Task: estimate the r²SCAN+rVV10 result for MoCl5 adsorbed on a full inhibitor layer of (dimethylamino)trimethylsilane (bound by SiMe3(NMe2) + H* → SiC3H9* + C2H7N; 2.8 per nm²), less one molecule per cell, on OH-terminated wurtzite ZnO(0001) with a bridging hydroxyl density of 5.6 nm⁻² (A = 1.44 nm² per cell) (remark: the polar slab has an unscreened field).
Answer: shortest adsorbate–surface Cl–Zn distance (Cl of the adsorbate, Zn of the surface) 2.49 Å, shortest adsorbate–surface Mo–O distance (Mo of the adsorbate, O of the surface) 1.73 Å and net molecular charge in the adsorbed state (Bader partitioning) -0.66 e